First-principles data

formula	symmetry	method	volume [Å³ per atom]
tetragonal Mg3Na2K2H10	I4/mmm, No. 139	DFT (r2SCAN)	12.6
triclinic AlGaSiO5	P-1, No. 2	DFT (PBEsol)	9.7